Simulation summary

Compound & Space group & Functional & Result \\
\hline
YAlSn & Cmcm, no. 63 & DFT (r2SCAN) & EFG tensor eigenvalue V$_{zz}$ for Y 1.70 ×10²¹ V/m²; EFG asymmetry parameter η at the Y site 0.51; EFG tensor eigenvalue V$_{zz}$ for Al -1.77 ×10²¹ V/m²; EFG asymmetry parameter η at the Al site 0.85; Al NQCC (absolute value) 6.26 MHz; highest ν$_{NQR}$(Al) 1.70 MHz \\
Ba$_{2}$MgTeO$_{6}$ & Fm$\bar{3}$m, no. 225 & DFT (r2SCAN) & EFG tensor eigenvalue V$_{zz}$ for Ba 0.00 ×10²¹ V/m²; EFG tensor eigenvalue V$_{zz}$ for Mg 0.00 ×10²¹ V/m²; EFG tensor eigenvalue V$_{zz}$ for Te 0.00 ×10²¹ V/m²; EFG tensor eigenvalue V$_{zz}$ for O 11.5 ×10²¹ V/m²; EFG asymmetry parameter η at the O site 0.00; O NQCC (absolute value) 7.13 MHz \\
AgCdCl$_{4}$ & P2$_{1}$/c, no. 14 & r2SCAN+rVV10 & EFG tensor eigenvalue V$_{zz}$ for Ag -8.36 ×10²¹ V/m²; EFG asymmetry parameter η at the Ag site 0.16; EFG tensor eigenvalue V$_{zz}$ for Cd -5.06 ×10²¹ V/m²; EFG asymmetry parameter η at the Cd site 0.56 \\
FrZnF$_{4}$ & I4/mcm, no. 140 & DFT (r2SCAN) & EFG tensor eigenvalue V$_{zz}$ for Fr 2.49 ×10²¹ V/m²; EFG asymmetry parameter η at the Fr site 0.02; EFG tensor eigenvalue V$_{zz}$ for Zn 1.79 ×10²¹ V/m²; EFG asymmetry parameter η at the Zn site 0.78; Zn NQCC (absolute value) 5.28 MHz; highest ν$_{NQR}$(Zn) 1.45 MHz \\
AgAlSe$_{2}$ & P3m1, no. 156 & DFT (r2SCAN) & EFG tensor eigenvalue V$_{zz}$ for Ag -9.06 ×10²¹ V/m²; EFG asymmetry parameter η at the Ag site 0.00; EFG tensor eigenvalue V$_{zz}$ for Al 0.137 ×10²¹ V/m²; EFG asymmetry parameter η at the Al site 0.00; Al NQCC (absolute value) 0.486 MHz; highest ν$_{NQR}$(Al) 0.146 MHz \\
InTiMoO$_{6}$ & P4$_{2}$nm, no. 102 & r2SCAN+U & EFG tensor eigenvalue V$_{zz}$ for In -6.99 ×10²¹ V/m²; EFG asymmetry parameter η at the In site 0.96; In NQCC (absolute value) 130 MHz; highest ν$_{NQR}$(In) 20.0 MHz; EFG tensor eigenvalue V$_{zz}$ for Ti -4.32 ×10²¹ V/m²; EFG asymmetry parameter η at the Ti site 0.95 \\
KTlMo$_{2}$O$_{8}$ & P$\bar{3}$m1, no. 164 & DFT (r2SCAN) & EFG tensor eigenvalue V$_{zz}$ for K -2.46 ×10²¹ V/m²; EFG asymmetry parameter η at the K site 0.00; K NQCC (absolute value) 3.59 MHz; highest ν$_{NQR}$(K) 1.79 MHz; EFG tensor eigenvalue V$_{zz}$ for Tl -7.64 ×10²¹ V/m²; EFG asymmetry parameter η at the Tl site 0.00 \\
Nb3Ru2Au & P4/mmm & DFT (r2SCAN) & EFG tensor eigenvalue V$_{zz}$ for Ru 2.22 ×10²¹ V/m²; EFG asymmetry parameter η at the Ru site 0.00; Ru NQCC (absolute value) 24.7 MHz; highest ν$_{NQR}$(Ru) 7.42 MHz \\
Co$_{3}$SnO$_{8}$ & P6$_{3}$mc, no. 186 & r2SCAN+U & EFG tensor eigenvalue V$_{zz}$ for Co -18.5 ×10²¹ V/m²; EFG asymmetry parameter η at the Co site 0.01; Co NQCC (absolute value) 188 MHz; highest ν$_{NQR}$(Co) 40.3 MHz; EFG tensor eigenvalue V$_{zz}$ for Sn -7.03 ×10²¹ V/m²; EFG asymmetry parameter η at the Sn site 0.00 \\
TlMnCr2O8 & C2/m & r2SCAN+U & EFG tensor eigenvalue V$_{zz}$ for Cr -1.25 ×10²¹ V/m²; EFG asymmetry parameter η at the Cr site 0.11; Cr NQCC (absolute value) 4.53 MHz; highest ν$_{NQR}$(Cr) 2.27 MHz \\
BaLa$_{2}$ZnS$_{5}$ & I4/mcm, no. 140 & DFT (r2SCAN) & EFG tensor eigenvalue V$_{zz}$ for Ba -3.74 ×10²¹ V/m²; EFG asymmetry parameter η at the Ba site 0.00; Ba NQCC (absolute value) 21.4 MHz; highest ν$_{NQR}$(Ba) 10.7 MHz; EFG tensor eigenvalue V$_{zz}$ for La -4.42 ×10²¹ V/m²; EFG asymmetry parameter η at the La site 0.30 \\
ScMgZrIn & Pmmm, no. 47 & DFT (r2SCAN) & EFG tensor eigenvalue V$_{zz}$ for In -7.30 ×10²¹ V/m²; EFG asymmetry parameter η at the In site 0.68; In NQCC (absolute value) 136 MHz; highest ν$_{NQR}$(In) 21.9 MHz \\
Pb$_{2}$UTeO$_{8}$ & P2$_{1}$/c, no. 14 & DFT (r2SCAN) & EFG tensor eigenvalue V$_{zz}$ for Pb -25.3 ×10²¹ V/m²; EFG asymmetry parameter η at the Pb site 0.82; EFG tensor eigenvalue V$_{zz}$ for U 74.9 ×10²¹ V/m²; EFG asymmetry parameter η at the U site 0.09; EFG tensor eigenvalue V$_{zz}$ for Te -10.3 ×10²¹ V/m²; EFG asymmetry parameter η at the Te site 0.35 \\
CuAuSe3S & P21/m & DFT (r2SCAN) & EFG tensor eigenvalue V$_{zz}$ for Cu -2.44 ×10²¹ V/m²; EFG asymmetry parameter η at the Cu site 0.15; Cu NQCC (absolute value) 13.0 MHz; highest ν$_{NQR}$(Cu) 6.53 MHz; EFG tensor eigenvalue V$_{zz}$ for S -14.2 ×10²¹ V/m²; EFG asymmetry parameter η at the S site 0.37 \\
Sc$_{2}$Sn & P6$_{3}$/mmc, no. 194 & DFT (r2SCAN) & EFG tensor eigenvalue V$_{zz}$ for Sn 2.65 ×10²¹ V/m²; EFG asymmetry parameter η at the Sn site 0.00 \\
Sc3Zn7Al2 & R-3m & DFT (r2SCAN) & EFG tensor eigenvalue V$_{zz}$ for Al -0.95 ×10²¹ V/m²; EFG asymmetry parameter η at the Al site 0.03; Al NQCC (absolute value) 3.38 MHz; highest ν$_{NQR}$(Al) 1.01 MHz \\
CaCu$_{5}$P$_{2}$ & Immm, no. 71 & DFT (r2SCAN) & EFG tensor eigenvalue V$_{zz}$ for Ca 1.03 ×10²¹ V/m²; EFG asymmetry parameter η at the Ca site 0.54; Ca NQCC (absolute value) 1.01 MHz; highest ν$_{NQR}$(Ca) 0.210 MHz; EFG tensor eigenvalue V$_{zz}$ for P -0.27 ×10²¹ V/m²; EFG asymmetry parameter η at the P site 0.51 \\
ZnInAsTe & R3m & r2SCAN+rVV10 & EFG tensor eigenvalue V$_{zz}$ for Te 9.71 ×10²¹ V/m²; EFG asymmetry parameter η at the Te site 0.00 \\
MgCdCo$_{2}$F$_{8}$ & Cmmm, no. 65 & r2SCAN+U & EFG tensor eigenvalue V$_{zz}$ for Co -9.48 ×10²¹ V/m²; EFG asymmetry parameter η at the Co site 0.09; Co NQCC (absolute value) 96.3 MHz; highest ν$_{NQR}$(Co) 20.6 MHz \\
HfTiRh$_{2}$ & P4/mmm, no. 123 & DFT (r2SCAN) & EFG tensor eigenvalue V$_{zz}$ for Hf -3.85 ×10²¹ V/m²; EFG asymmetry parameter η at the Hf site 0.00; Hf NQCC (absolute value) 314 MHz; highest ν$_{NQR}$(Hf) 67.3 MHz; EFG tensor eigenvalue V$_{zz}$ for Ti -0.42 ×10²¹ V/m²; EFG asymmetry parameter η at the Ti site 0.00 \\
La$_{2}$Pt$_{3}$Ge$_{4}$Si & P$\bar{4}$m2, no. 115 & DFT (r2SCAN) & EFG tensor eigenvalue V$_{zz}$ for La -3.79 ×10²¹ V/m²; EFG asymmetry parameter η at the La site 0.59; La NQCC (absolute value) 18.9 MHz; highest ν$_{NQR}$(La) 3.90 MHz; EFG tensor eigenvalue V$_{zz}$ for Si -5.89 ×10²¹ V/m²; EFG asymmetry parameter η at the Si site 0.00 \\
RbCuVCl$_{6}$ & C2, no. 5 & r2SCAN+U+rVV10 & EFG tensor eigenvalue V$_{zz}$ for Rb -3.37 ×10²¹ V/m²; EFG asymmetry parameter η at the Rb site 0.12; Rb NQCC (absolute value) 10.9 MHz; highest ν$_{NQR}$(Rb) 5.46 MHz; EFG tensor eigenvalue V$_{zz}$ for Cu -14.4 ×10²¹ V/m²; EFG asymmetry parameter η at the Cu site 0.01 \\
Y$_{2}$SiSe & I4$_{1}$/amd, no. 141 & DFT (r2SCAN) & EFG tensor eigenvalue V$_{zz}$ for Y -5.49 ×10²¹ V/m²; EFG asymmetry parameter η at the Y site 0.84; EFG tensor eigenvalue V$_{zz}$ for Si -0.66 ×10²¹ V/m²; EFG asymmetry parameter η at the Si site 0.00; EFG tensor eigenvalue V$_{zz}$ for Se 2.69 ×10²¹ V/m²; EFG asymmetry parameter η at the Se site 0.00 \\
CaAuZn$_{4}$ & Cmcm, no. 63 & DFT (r2SCAN) & EFG tensor eigenvalue V$_{zz}$ for Ca 1.95 ×10²¹ V/m²; EFG asymmetry parameter η at the Ca site 0.72; Ca NQCC (absolute value) 1.92 MHz; highest ν$_{NQR}$(Ca) 0.389 MHz \\